Relaxed structures from a DFT study of Te at the coincidence interface of Cu(111) with β-Si3N4(0001)

They can include metastable forms and reference structures, such as a clean host or a free molecule. Learned potentials proposed many of the starting structures, and made any amorphous part.

A periodic cell (Cu59N32Si24Te), relaxed in r2SCAN with the first 23 atoms held:
116
Lattice="7.5849 0 0 -3.7924 6.5687 0 0 0 25.8632" pbc="T T T"
N 2.398 0.211 22.353
N 6.218 1.977 22.353
Si 0.215 2.674 22.405
N 0.006 4.386 22.438
N 2.779 4.402 22.353
Si -1.581 5.061 22.405
Si 1.384 5.423 22.405
Si 2.376 1.151 23.797
Si 5.415 1.488 23.797
N 1.024 2.183 23.835
N 3.799 2.197 23.798
Si 3.604 3.951 23.797
N -2.411 4.607 23.835
N 1.406 6.37 23.835
Cu 0.073 2.855 25.473
Cu -1.353 5.094 25.473
Cu 1.299 5.21 25.473
Cu 3.699 0.677 25.832
Cu 5.165 2.87 25.832
Cu 2.532 3.043 25.832
Cu 1.276 0.68 25.851
Cu 6.373 0.77 25.851
Cu 3.747 5.14 25.851
Cu -0.01 4.403 1.659
Cu 5.037 0.016 1.939
Cu 1.248 2.228 1.936
Cu -2.524 4.4 1.939
Cu -0.007 0.021 1.994
Cu -1.231 2.229 1.958
Cu 3.782 2.215 1.97
Cu 2.474 4.434 1.95
Cu -1.28 6.546 1.958
Cu -0.024 1.507 4.006
Cu 2.495 1.497 3.992
Cu 5.035 1.504 3.995
Cu -1.274 3.704 3.957
Cu 1.214 3.7 3.958
Cu 3.756 3.702 3.99
Cu -2.556 5.877 4.012
Cu -0.025 5.861 3.959
Cu 2.492 5.886 4.002
Cu 3.748 0.783 6.035
Cu 6.272 0.793 6.049
Cu -0.049 2.98 6.046
Cu 2.474 2.981 6.04
Cu 5.014 2.988 6.031
Cu -1.317 5.173 6.027
Cu 1.214 5.17 6.035
Cu 3.738 5.176 6.047
Cu 1.208 0.804 6.056
Cu -0.095 4.478 8.036
Cu 2.446 0.096 8.088
Cu 5.011 0.086 8.092
Cu 7.522 0.08 8.111
Cu 6.247 2.244 8.11
Cu 1.205 2.26 8.113
Cu 3.748 2.252 8.088
Cu 2.487 4.462 8.1
Cu 4.977 4.461 8.089
Cu -1.413 3.744 10.123
Cu -0.117 5.99 10.091
Cu -0.096 1.485 10.236
Cu 2.51 1.502 10.22
Cu 4.985 1.521 10.217
Cu 3.802 3.696 10.216
Cu -2.59 5.923 10.193
Cu 2.505 5.958 10.21
Te 1.127 3.776 10.354
Cu 3.817 0.639 12.263
Cu 6.275 0.618 12.28
Cu 1.213 0.831 12.284
Cu 5.185 2.973 12.262
Cu 3.99 5.126 12.268
Cu 2.601 2.887 12.373
N 0.047 4.36 13.504
Si 0.307 2.624 13.646
Si -1.586 4.986 13.64
Si 1.397 5.485 13.63
N 2.475 0.126 13.683
N 6.258 2.043 13.681
N 2.751 4.395 13.67
N 3.811 2.185 15.009
Si 2.442 1.124 15.098
Si 5.41 1.52 15.094
N 1.05 2.151 15.15
Si 3.601 3.906 15.094
N -2.392 4.58 15.138
N 1.425 6.37 15.137
N 0.026 4.372 16.534
N 2.418 0.207 16.573
N 6.218 1.963 16.568
Si 0.218 2.657 16.575
N 2.808 4.388 16.564
Si -1.559 5.056 16.574
Si 1.409 5.405 16.569
Si 2.423 1.157 18.017
Si 5.393 1.502 18.014
N 1.021 2.17 18.029
N 3.808 2.188 18
Si 3.612 3.903 18.015
N -2.393 4.608 18.025
N 1.425 6.35 18.022
N 2.399 0.216 19.47
N 6.217 1.96 19.466
Si 0.212 2.666 19.479
N 0.013 4.38 19.478
N 2.8 4.396 19.464
Si -1.57 5.063 19.481
Si 1.398 5.41 19.477
Si 2.412 1.168 20.914
Si 5.385 1.504 20.912
N 1.015 2.183 20.931
N 3.802 2.194 20.935
Si 3.607 3.91 20.914
N -2.399 4.612 20.929
N 1.413 6.354 20.927

A periodic cell (Cu59N32Si24Te), relaxed in r2SCAN with the first 23 atoms held:
116
Lattice="7.5849 0 0 -3.7924 6.5687 0 0 0 25.8632" pbc="T T T"
N 2.398 0.211 22.353
N 6.218 1.977 22.353
Si 0.215 2.674 22.405
N 0.006 4.386 22.438
N 2.779 4.402 22.353
Si -1.581 5.061 22.405
Si 1.384 5.423 22.405
Si 2.376 1.151 23.797
Si 5.415 1.488 23.797
N 1.024 2.183 23.835
N 3.799 2.197 23.798
Si 3.604 3.951 23.797
N -2.411 4.607 23.835
N 1.406 6.37 23.835
Cu 0.073 2.855 25.473
Cu -1.353 5.094 25.473
Cu 1.299 5.21 25.473
Cu 3.699 0.677 25.832
Cu 5.165 2.87 25.832
Cu 2.532 3.043 25.832
Cu 1.276 0.68 25.851
Cu 6.373 0.77 25.851
Cu 3.747 5.14 25.851
Cu -0.007 4.368 1.662
Cu 1.253 2.195 1.932
Cu 2.483 4.403 1.95
Cu 5.062 4.364 1.94
Cu -1.276 6.502 1.943
Cu 1.248 6.549 1.934
Cu -1.228 2.201 1.958
Cu 3.782 2.18 1.967
Cu 3.787 6.56 1.993
Cu 1.221 3.636 3.948
Cu -0.019 1.444 4.003
Cu 2.498 1.419 3.974
Cu 5.04 1.436 3.987
Cu -1.273 3.638 3.964
Cu 3.761 3.634 3.985
Cu -2.546 5.808 4.003
Cu -0.02 5.79 3.953
Cu 2.497 5.819 4.002
Cu 1.218 0.693 6.046
Cu 3.743 0.685 6.014
Cu 6.281 0.698 6.043
Cu -0.044 2.889 6.038
Cu 2.474 2.867 5.998
Cu 5.018 2.89 6.028
Cu -1.303 5.068 6.044
Cu 1.219 5.069 6.033
Cu 3.757 5.077 6.037
Cu 2.489 4.273 8.023
Cu 1.191 6.544 8.039
Cu 1.204 2.127 8.097
Cu 3.737 2.135 8.073
Cu 6.264 2.153 8.103
Cu -0.06 4.327 8.091
Cu 5.003 4.332 8.094
Cu -1.334 6.528 8.1
Cu 3.745 6.522 8.092
Cu -1.325 3.612 10.129
Cu -0.134 5.795 10.124
Cu 2.472 1.431 10.188
Cu -0.054 1.462 10.23
Cu 4.955 1.456 10.197
Cu 1.137 3.51 10.154
Cu 3.787 3.518 10.203
Cu -2.502 5.798 10.227
Te 2.42 5.712 10.345
Cu 5.157 2.943 12.246
Cu 3.764 0.705 12.269
Cu 6.234 0.663 12.347
Cu 1.198 0.896 12.263
Cu 2.45 2.977 12.287
Cu 4.041 5.075 12.318
N 0.014 4.426 13.497
Si 0.308 2.701 13.637
Si -1.618 5.053 13.636
N 2.438 0.196 13.68
N 6.272 2.081 13.694
N 2.712 4.424 13.673
Si 1.364 5.529 13.665
N 3.811 2.227 15.009
Si 2.432 1.178 15.099
Si 5.408 1.563 15.107
N 1.049 2.216 15.144
Si 3.586 3.944 15.091
N -2.407 4.624 15.138
N 1.41 6.413 15.162
N 0.015 4.411 16.537
N 2.405 0.247 16.567
N 6.219 1.997 16.578
Si 0.216 2.697 16.577
N 2.799 4.418 16.567
Si -1.571 5.095 16.572
Si 1.401 5.438 16.584
Si 2.419 1.184 18.018
Si 5.391 1.529 18.021
N 1.019 2.2 18.029
N 3.806 2.213 18.001
Si 3.607 3.928 18.014
N -2.399 4.635 18.023
N 1.421 6.377 18.035
N 2.396 0.234 19.466
N 6.216 1.977 19.473
Si 0.211 2.684 19.483
N 0.01 4.397 19.48
N 2.797 4.412 19.466
Si -1.573 5.081 19.479
Si 1.395 5.426 19.483
Si 2.412 1.175 20.916
Si 5.383 1.512 20.915
N 1.015 2.191 20.931
N 3.8 2.202 20.935
Si 3.607 3.918 20.913
N -2.401 4.621 20.927
N 1.411 6.363 20.933

A periodic cell (Cu59N32Si24Te), relaxed in r2SCAN with the first 23 atoms held:
116
Lattice="7.5849 0 0 -3.7924 6.5687 0 0 0 25.8632" pbc="T T T"
N 2.398 0.211 22.353
N 6.218 1.977 22.353
Si 0.215 2.674 22.405
N 0.006 4.386 22.438
N 2.779 4.402 22.353
Si -1.581 5.061 22.405
Si 1.384 5.423 22.405
Si 2.376 1.151 23.797
Si 5.415 1.488 23.797
N 1.024 2.183 23.835
N 3.799 2.197 23.798
Si 3.604 3.951 23.797
N -2.411 4.607 23.835
N 1.406 6.37 23.835
Cu 0.073 2.855 25.473
Cu -1.353 5.094 25.473
Cu 1.299 5.21 25.473
Cu 3.699 0.677 25.832
Cu 5.165 2.87 25.832
Cu 2.532 3.043 25.832
Cu 1.276 0.68 25.851
Cu 6.373 0.77 25.851
Cu 3.747 5.14 25.851
Cu 0.024 4.367 1.656
Cu -1.196 2.196 1.942
Cu 1.285 2.19 1.932
Cu -2.495 4.364 1.924
Cu -1.25 6.503 1.935
Cu 1.275 6.544 1.922
Cu 3.815 2.176 1.961
Cu 2.513 4.398 1.951
Cu -3.772 6.56 1.989
Cu -1.214 3.634 3.928
Cu 1.279 3.632 3.941
Cu 0.036 5.791 3.93
Cu 0.037 1.44 3.993
Cu 2.559 1.419 3.97
Cu 5.101 1.433 3.976
Cu 3.825 3.631 3.972
Cu -2.489 5.807 3.979
Cu 2.553 5.82 3.99
Cu 1.302 0.687 6.017
Cu 3.841 0.681 6.005
Cu 6.368 0.691 6.043
Cu 0.039 2.885 6.008
Cu 2.565 2.882 5.994
Cu 5.109 2.886 6.006
Cu -1.214 5.061 5.989
Cu 1.305 5.073 6
Cu 3.842 5.081 6.009
Cu 1.305 2.122 8.033
Cu 3.845 2.134 8.04
Cu -2.47 4.339 8.035
Cu 0.048 4.332 8.03
Cu 2.603 4.35 8.029
Cu -1.222 6.491 8.03
Cu -1.212 2.125 8.092
Cu -3.734 6.516 8.108
Cu 1.325 6.514 8.074
Cu 2.576 1.294 10.01
Cu 1.299 3.638 9.963
Cu 3.925 3.614 10.047
Cu -1.184 3.604 10.083
Cu 0.076 5.762 10.081
Cu 0.038 1.413 10.192
Cu 5.098 1.394 10.155
Cu -2.452 5.752 10.182
Cu 2.588 5.801 10.184
Te 2.388 2.835 12.027
Cu 3.799 0.486 12.211
Cu 1.138 0.635 12.231
Cu 6.244 0.593 12.219
Cu 5.263 2.983 12.176
Cu 3.963 5.038 12.228
N -0.009 4.375 13.559
N 2.416 0.126 13.689
N 6.215 2.012 13.665
Si 0.204 2.672 13.723
Si -1.655 4.987 13.653
Si 1.289 5.56 13.685
N 2.742 4.664 13.774
N 3.744 2.257 15.001
Si 2.414 1.142 15.096
Si 5.336 1.577 15.106
Si 3.549 3.988 15.118
N 1.014 2.174 15.151
N -2.416 4.579 15.165
N 1.282 6.443 15.188
N 2.377 0.232 16.576
N 6.184 1.992 16.571
Si 0.187 2.681 16.592
N -0.004 4.394 16.557
N 2.767 4.444 16.595
Si -1.589 5.078 16.586
Si 1.359 5.45 16.596
Si 2.4 1.176 18.02
Si 5.364 1.532 18.024
N 0.996 2.186 18.034
N 3.779 2.216 18
Si 3.584 3.932 18.026
N -2.417 4.627 18.037
N 1.388 6.383 18.049
N 2.385 0.23 19.47
N 6.2 1.979 19.472
Si 0.197 2.682 19.488
N -0.001 4.394 19.487
N 2.782 4.414 19.478
Si -1.585 5.077 19.485
Si 1.38 5.428 19.491
Si 2.406 1.174 20.916
Si 5.376 1.513 20.918
N 1.008 2.188 20.93
N 3.793 2.201 20.935
Si 3.601 3.917 20.916
N -2.406 4.619 20.932
N 1.403 6.365 20.938

A periodic cell (Cu59N32Si24Te), relaxed in r2SCAN with the first 23 atoms held:
116
Lattice="7.5849 0 0 -3.7924 6.5687 0 0 0 25.8632" pbc="T T T"
N 2.398 0.211 22.353
N 6.218 1.977 22.353
Si 0.215 2.674 22.405
N 0.006 4.386 22.438
N 2.779 4.402 22.353
Si -1.581 5.061 22.405
Si 1.384 5.423 22.405
Si 2.376 1.151 23.797
Si 5.415 1.488 23.797
N 1.024 2.183 23.835
N 3.799 2.197 23.798
Si 3.604 3.951 23.797
N -2.411 4.607 23.835
N 1.406 6.37 23.835
Cu 0.073 2.855 25.473
Cu -1.353 5.094 25.473
Cu 1.299 5.21 25.473
Cu 3.699 0.677 25.832
Cu 5.165 2.87 25.832
Cu 2.532 3.043 25.832
Cu 1.276 0.68 25.851
Cu 6.373 0.77 25.851
Cu 3.747 5.14 25.851
Cu 0.015 4.384 1.662
Cu -1.203 2.211 1.945
Cu 1.273 2.206 1.934
Cu -2.499 4.38 1.931
Cu -1.257 6.522 1.949
Cu 1.269 6.564 1.933
Cu 0.012 0.004 1.995
Cu 3.805 2.192 1.964
Cu 2.505 4.415 1.954
Cu -1.228 3.659 3.942
Cu 1.263 3.66 3.949
Cu 0.021 5.818 3.943
Cu 0.019 1.471 4.001
Cu 2.54 1.455 3.981
Cu 5.083 1.464 3.983
Cu 3.804 3.659 3.983
Cu -2.508 5.832 3.996
Cu 2.536 5.845 4.006
Cu 1.272 0.73 6.032
Cu 3.816 0.72 6.008
Cu 6.34 0.731 6.048
Cu 0.013 2.931 6.026
Cu 2.536 2.929 6.023
Cu 5.086 2.931 6.017
Cu -1.24 5.097 6.005
Cu 1.278 5.109 6.033
Cu 3.811 5.116 6.041
Cu 1.247 2.197 8.038
Cu 3.843 2.205 8.014
Cu -1.253 6.523 8.018
Cu 5.098 0.003 8.087
Cu -1.239 2.178 8.104
Cu -2.512 4.389 8.086
Cu 0.021 4.384 8.078
Cu 2.563 4.41 8.1
Cu -3.78 6.565 8.122
Cu -1.223 3.669 10.113
Cu 1.256 3.715 10.118
Cu 0.081 5.774 10.131
Te 2.581 1.473 10.247
Cu 5.144 1.472 10.2
Cu 3.878 3.709 10.204
Cu -2.51 5.789 10.237
Cu 2.55 5.835 10.235
Cu -0.046 1.481 10.252
Cu 5.233 3.017 12.237
Cu 3.889 0.526 12.342
Cu 6.273 0.621 12.266
Cu 2.384 3.053 12.312
Cu 3.958 5.11 12.267
Cu 1.128 0.85 12.364
N -0.004 4.384 13.541
Si -1.636 5.01 13.648
N 2.443 0.153 13.684
N 6.223 2.049 13.683
Si 0.264 2.654 13.651
N 2.71 4.435 13.678
Si 1.342 5.503 13.657
N 3.78 2.208 15.005
Si 2.411 1.151 15.101
Si 5.378 1.543 15.101
Si 3.565 3.926 15.098
N -2.433 4.607 15.147
N 1.02 2.175 15.152
N 1.393 6.392 15.156
N -0.002 4.391 16.543
N 2.394 0.226 16.572
N 6.193 1.983 16.573
Si 0.193 2.675 16.581
N 2.778 4.401 16.572
Si -1.586 5.075 16.577
Si 1.382 5.423 16.583
Si 2.405 1.17 18.018
Si 5.374 1.517 18.02
N 1.002 2.182 18.03
N 3.789 2.201 18.003
Si 3.592 3.915 18.017
N -2.414 4.622 18.029
N 1.407 6.365 18.034
N 2.388 0.224 19.468
N 6.205 1.97 19.47
Si 0.201 2.675 19.483
N 0.001 4.389 19.482
N 2.787 4.404 19.47
Si -1.583 5.072 19.481
Si 1.385 5.419 19.484
Si 2.407 1.171 20.915
Si 5.378 1.508 20.916
N 1.009 2.186 20.93
N 3.796 2.198 20.936
Si 3.602 3.913 20.914
N -2.405 4.616 20.931
N 1.406 6.359 20.932

A periodic cell (Cu59N32Si24Te), relaxed in r2SCAN with the first 23 atoms held:
116
Lattice="7.5849 0 0 -3.7924 6.5687 0 0 0 25.8632" pbc="T T T"
N 2.398 0.211 22.353
N 6.218 1.977 22.353
Si 0.215 2.674 22.405
N 0.006 4.386 22.438
N 2.779 4.402 22.353
Si -1.581 5.061 22.405
Si 1.384 5.423 22.405
Si 2.376 1.151 23.797
Si 5.415 1.488 23.797
N 1.024 2.183 23.835
N 3.799 2.197 23.798
Si 3.604 3.951 23.797
N -2.411 4.607 23.835
N 1.406 6.37 23.835
Cu 0.073 2.855 25.473
Cu -1.353 5.094 25.473
Cu 1.299 5.21 25.473
Cu 3.699 0.677 25.832
Cu 5.165 2.87 25.832
Cu 2.532 3.043 25.832
Cu 1.276 0.68 25.851
Cu 6.373 0.77 25.851
Cu 3.747 5.14 25.851
Cu -0.007 4.372 1.658
Cu -1.228 2.203 1.949
Cu 1.249 2.199 1.918
Cu 2.479 4.405 1.938
Cu 5.06 4.37 1.926
Cu -1.277 6.506 1.932
Cu 1.248 6.552 1.924
Cu 3.785 2.184 1.953
Cu 3.787 6.564 1.984
Cu 2.498 1.427 3.944
Cu 1.216 3.643 3.926
Cu -1.274 3.651 3.942
Cu -0.024 5.799 3.933
Cu 5.039 1.446 3.966
Cu -0.016 1.453 3.984
Cu 3.762 3.644 3.959
Cu -2.546 5.814 3.985
Cu 2.496 5.826 3.977
Cu 1.229 0.706 6.008
Cu 3.754 0.697 5.983
Cu 6.286 0.709 6.006
Cu -0.043 2.909 6.009
Cu 2.481 2.878 5.96
Cu 5.02 2.909 5.995
Cu -1.302 5.084 6.03
Cu 1.215 5.082 5.995
Cu 3.758 5.089 6.002
Cu 1.203 2.155 8.024
Cu 3.73 2.155 8.02
Cu 6.252 2.169 8.05
Cu 2.479 4.292 7.975
Cu 1.218 6.545 8.018
Cu 3.758 6.544 8.046
Cu -0.055 4.358 8.072
Cu 4.981 4.356 8.072
Cu -1.313 6.548 8.075
Cu 2.488 5.613 9.922
Cu -0.061 1.48 10.061
Cu 2.415 1.472 10.106
Cu 4.919 1.465 10.055
Cu 1.159 3.596 10.082
Cu -1.332 3.668 10.099
Cu -2.531 5.82 10.149
Cu -0.043 5.818 10.094
Cu 3.752 3.569 10.159
Te 6.094 0.341 11.976
Cu 3.542 0.822 12.15
Cu 1.098 0.921 12.23
Cu 5.177 2.883 12.23
Cu 2.312 3.033 12.202
Cu 4.047 4.953 12.201
N -0.002 4.452 13.508
Si -1.649 5.062 13.627
N 2.395 0.208 13.659
Si 0.265 2.71 13.669
N 2.723 4.348 13.695
N 6.224 2.203 13.789
Si 1.383 5.39 13.809
Si 2.411 1.172 15.098
Si 5.405 1.583 15.138
N 3.799 2.199 15.062
Si 3.59 3.909 15.115
N -2.429 4.643 15.139
N 1.036 2.217 15.157
N 1.43 6.411 15.173
N 0.01 4.413 16.539
N 2.394 0.243 16.57
N 6.215 1.99 16.612
Si 0.209 2.694 16.591
N 2.792 4.411 16.583
Si -1.582 5.095 16.573
Si 1.4 5.436 16.613
Si 2.415 1.181 18.021
Si 5.385 1.528 18.044
N 1.018 2.2 18.038
N 3.801 2.209 18.02
Si 3.603 3.922 18.027
N -2.403 4.629 18.027
N 1.414 6.376 18.052
N 2.392 0.23 19.468
N 6.216 1.976 19.487
Si 0.21 2.681 19.49
N 0.008 4.394 19.484
N 2.794 4.412 19.475
Si -1.576 5.078 19.482
Si 1.391 5.422 19.495
Si 2.411 1.173 20.917
Si 5.38 1.511 20.923
N 1.016 2.19 20.934
N 3.799 2.2 20.939
Si 3.606 3.915 20.918
N -2.401 4.618 20.929
N 1.407 6.363 20.938

A slab (Cu59N32Si24Te), relaxed in r2SCAN with the first 23 atoms held:
116
Lattice="7.5849 0 0 -3.7924 6.5687 0 0 0 37.65" pbc="T T F"
N 2.398 0.211 15.464
N 6.218 1.977 15.464
Si 0.215 2.674 15.516
N 0.006 4.386 15.549
N 2.779 4.402 15.464
Si -1.581 5.061 15.516
Si 1.384 5.423 15.516
Si 2.376 1.151 16.909
Si 5.415 1.488 16.909
N 1.024 2.183 16.947
N 3.798 2.197 16.91
Si 3.604 3.951 16.909
N -2.411 4.607 16.947
N 1.406 6.37 16.947
Cu 0.073 2.856 18.585
Cu -1.353 5.094 18.585
Cu 1.298 5.21 18.585
Cu 3.698 0.677 18.944
Cu 5.165 2.87 18.944
Cu 2.532 3.043 18.944
Cu 1.276 0.68 18.962
Cu 6.373 0.77 18.962
Cu 3.747 5.14 18.962
N 0.006 4.386 6.497
N 2.367 0.26 6.713
N 6.191 1.925 6.713
N 2.837 4.405 6.713
Si -0.025 2.71 6.967
Si 1.473 5.197 6.967
Si -1.43 5.251 6.967
Si 2.404 1.184 8.117
Si 5.373 1.495 8.117
Si 3.619 3.911 8.117
N 3.798 2.197 8.158
N 1.031 2.269 8.218
N -2.34 4.557 8.219
N 1.327 6.332 8.218
N 2.35 0.248 9.641
N 6.21 1.916 9.641
N 0.006 4.386 9.645
N 2.835 4.426 9.641
Si 0.184 2.659 9.695
Si -1.579 5.095 9.695
Si 1.413 5.404 9.695
Si 2.412 1.17 11.101
Si 5.38 1.509 11.101
N 1.013 2.193 11.132
N 3.798 2.197 11.111
Si 3.603 3.911 11.101
N -2.397 4.61 11.132
N 1.402 6.355 11.132
N 2.387 0.226 12.564
N 6.211 1.96 12.563
Si 0.203 2.672 12.588
N 0.006 4.386 12.589
N 2.797 4.404 12.564
Si -1.577 5.072 12.588
Si 1.392 5.414 12.588
Si 2.409 1.169 14.017
Si 5.383 1.508 14.017
N 1.01 2.185 14.038
N 3.798 2.197 14.043
Si 3.603 3.913 14.017
N -2.403 4.617 14.038
N 1.41 6.357 14.038
Cu 0.001 4.386 20.653
Cu -1.219 2.216 20.939
Cu 1.262 2.209 20.926
Cu -2.517 4.382 20.928
Cu 2.491 4.417 20.939
Cu -1.27 6.528 20.94
Cu 1.254 6.567 20.925
Cu 0.004 0.008 20.984
Cu 3.794 2.197 20.958
Cu -0.007 1.478 23.009
Cu 2.515 1.462 22.991
Cu 5.062 1.471 22.986
Cu -1.256 3.67 22.958
Cu 1.24 3.668 22.951
Cu 3.773 3.668 22.992
Cu -2.533 5.843 23.008
Cu -0.007 5.829 22.957
Cu 2.512 5.852 23.005
Cu 3.785 0.738 25.03
Cu 5.043 2.936 25.031
Cu -1.276 5.117 25.044
Cu 1.246 5.117 25.047
Cu 1.24 0.745 25.061
Cu 6.309 0.739 25.07
Cu -0.007 2.938 25.05
Cu 2.502 2.934 25.055
Cu 3.775 5.129 25.061
Cu 2.502 0.014 27.085
Cu 5.036 0.008 27.108
Cu 1.231 2.199 27.138
Cu 3.768 2.202 27.096
Cu 6.303 2.209 27.1
Cu -0.021 4.393 27.109
Cu 2.505 4.407 27.127
Cu 5.032 4.4 27.095
Cu 7.558 0.018 27.167
Cu 2.493 1.45 29.14
Cu 5.045 1.466 29.108
Cu -1.277 3.687 29.148
Cu 3.78 3.681 29.137
Cu -0.039 5.83 29.147
Cu -0.053 1.511 29.238
Cu 1.227 3.672 29.184
Cu -2.524 5.839 29.182
Cu 2.461 5.859 29.239
Cu 3.773 0.723 31.129
Cu 2.588 2.882 31.111
Cu 5.049 2.928 31.126
Cu 1.317 0.74 31.168
Cu 3.816 5.048 31.168
Te 6.337 0.708 31.77

A slab (Cu59N32Si24Te), relaxed in r2SCAN with the first 23 atoms held:
116
Lattice="7.5849 0 0 -3.7924 6.5687 0 0 0 37.65" pbc="T T F"
N 2.398 0.211 15.464
N 6.218 1.977 15.464
Si 0.215 2.674 15.516
N 0.006 4.386 15.549
N 2.779 4.402 15.464
Si -1.581 5.061 15.516
Si 1.384 5.423 15.516
Si 2.376 1.151 16.909
Si 5.415 1.488 16.909
N 1.024 2.183 16.947
N 3.798 2.197 16.91
Si 3.604 3.951 16.909
N -2.411 4.607 16.947
N 1.406 6.37 16.947
Cu 0.073 2.856 18.585
Cu -1.353 5.094 18.585
Cu 1.298 5.21 18.585
Cu 3.698 0.677 18.944
Cu 5.165 2.87 18.944
Cu 2.532 3.043 18.944
Cu 1.276 0.68 18.962
Cu 6.373 0.77 18.962
Cu 3.747 5.14 18.962
N 0.006 4.386 6.497
N 2.367 0.26 6.713
N 6.192 1.925 6.713
N 2.837 4.405 6.712
Si -0.025 2.71 6.967
Si 1.474 5.197 6.967
Si -1.43 5.251 6.967
Si 2.404 1.184 8.117
Si 5.373 1.495 8.116
Si 3.619 3.911 8.116
N 3.799 2.197 8.157
N 1.031 2.269 8.219
N -2.34 4.557 8.218
N 1.327 6.332 8.218
N 2.35 0.248 9.641
N 6.21 1.916 9.641
N 0.006 4.386 9.645
N 2.835 4.426 9.641
Si 0.184 2.659 9.695
Si -1.579 5.095 9.695
Si 1.413 5.404 9.695
Si 2.412 1.17 11.101
Si 5.38 1.509 11.101
N 1.013 2.193 11.132
N 3.798 2.197 11.111
Si 3.603 3.911 11.101
N -2.397 4.61 11.132
N 1.402 6.355 11.132
N 2.387 0.226 12.563
N 6.211 1.96 12.563
Si 0.203 2.672 12.588
N 0.006 4.386 12.589
N 2.797 4.404 12.563
Si -1.577 5.072 12.588
Si 1.392 5.414 12.588
Si 2.41 1.169 14.017
Si 5.383 1.508 14.017
N 1.011 2.185 14.038
N 3.798 2.197 14.043
Si 3.603 3.913 14.017
N -2.403 4.617 14.038
N 1.41 6.357 14.038
Cu 0.002 4.392 20.647
Cu 5.047 0.002 20.927
Cu -1.218 2.22 20.94
Cu 1.261 2.215 20.925
Cu -2.516 4.387 20.929
Cu 2.49 4.42 20.938
Cu -1.27 6.534 20.943
Cu 0.005 0.01 20.984
Cu 3.797 2.202 20.957
Cu -0.004 1.485 23.005
Cu 2.516 1.471 22.986
Cu 5.063 1.478 22.987
Cu -1.254 3.68 22.96
Cu 1.236 3.679 22.954
Cu 3.776 3.677 22.988
Cu -2.528 5.849 23.017
Cu -0.008 5.837 22.961
Cu 2.514 5.858 23.004
Cu 3.78 0.747 25.026
Cu 2.502 2.947 25.036
Cu 5.045 2.952 25.026
Cu 6.31 0.749 25.058
Cu 1.248 0.758 25.064
Cu -0.011 2.951 25.052
Cu -1.267 5.124 25.077
Cu 1.242 5.131 25.053
Cu 3.78 5.133 25.064
Cu -0.015 0.026 27.127
Cu 2.512 0.026 27.111
Cu 5.031 0.031 27.099
Cu 1.236 2.233 27.125
Cu 3.766 2.221 27.074
Cu 6.296 2.221 27.088
Cu -2.543 4.407 27.12
Cu 2.494 4.409 27.115
Cu -0.004 4.397 27.177
Cu -0.051 1.519 29.149
Cu 2.48 1.493 29.116
Cu 5.019 1.5 29.119
Cu 3.753 3.703 29.117
Cu 2.469 5.877 29.15
Cu -1.278 3.684 29.21
Cu -2.52 5.855 29.204
Cu -0.023 5.86 29.213
Cu 1.246 3.679 29.306
Cu 1.175 0.765 31.142
Cu 3.722 0.847 31.109
Cu 6.251 0.789 31.102
Cu 4.941 2.957 31.108
Cu 3.744 5.2 31.142
Te 2.343 3.05 31.78
